At the r2SCAN level, an orthorhombic Ga2ZrScGe2(0 1 0) slab in Amm2 (7.7 Å thick film) shows a DOS within ~0.2 eV of E_F of 0.473 states/eV per atom.
At the PBEsol level, tetragonal Ni2YB2C in I4/mmm shows a DOS within ~0.2 eV of E_F of 0.478 states/eV per atom.
At the WC level, hexagonal Hg2La in P6/mmm shows a DOS within ~0.2 eV of E_F of 0.683 states/eV per atom and a mean magnitude of the group velocity on the Fermi surface of 5.628 10⁵ m/s.
At the PBE level, an orthorhombic VNbP2(0 1 0) slab in Imm2 (8.2 Å thick film) shows a DOS within ~0.2 eV of E_F of 0.813 states/eV per atom.